Compound, Symmetry, Case, Method, Calculated HOMO-LUMO gap [eV]
GaAl₅P₂Sb₄, Cm, "neutral vacant antimony site (Va_Sb) (site 2 of 4), 36-atom cell", GGA-PBE, 0.000